{"formula": "SnPtS4", "sg": "C2/m", "case": "sheet, 1 layer", "xc": "PET-OMat-S+D3(BJ) (machine-learned potential)", "ΔEf [eV per atom]": -0.43}